Calculated properties

| crystal | symmetry | case | method | remark | result |
|---|---|---|---|---|---|
| Si7C | Pm, No. 6 | - | r2SCAN | - | D_calc 2.499 g cm⁻³; mean nearest-neighbor separation 2.137 Å; unit-cell parameter a 6.038 Å; lattice constant b 3.623 Å; c-axis length 6.336 Å; conventional unit-cell parameter β 90.40 ° |
| YK2O6I | Fm-3m, No. 225 | +3% biaxial strain in the (001) plane, other dimensions held | r2SCAN | - | energy relative to the unstrained structure 22.85 meV/atom; average in-plane normal stress (+ tensile, − compressive) 7.986 GPa |
| silver copper gallium oxide AgCuGa2O4 | P-6m2, No. 187 | -3.6% biaxial strain in the (0001) plane | LDA | without LO-TO splitting | ω_max(Γ) 778 cm-1 |
| rock salt InP | Fm-3m, No. 225 | - | HSE06 | - | N(E) within ~0.2 eV of EF 0.417 states/eV per atom; average electron speed at the Fermi level 8.241 10⁵ m/s |
| NiRu2 intermetallic | P-3m1, No. 164 | - | r2SCAN+rVV10 | - | volume 12.6 Å³ per atom |
| In2SiGeO7 | Imma, No. 74 | - | HSE06 | doubtful: it includes the strain energy of another functional's geometry | excess enthalpy over a mechanical mixture of Fd-3m In2Si2O7 and Fd-3m In2Ge2O7 -2.067 meV/atom |
| Ta2Nb2Pt | Cm | +1.2% uniaxial strain along [010] | SevenNet-l3i5 (machine-learned potential) | - | wavenumber of the lowest-lying optical phonon at the Brillouin zone centre (negative if imaginary) 85.27 cm-1 |
| Mg3Zn3HfO8 | C2/m | - | PBEsol | doubtful | directionally averaged hole effective mass (harmonic mean) 0.840 mₑ |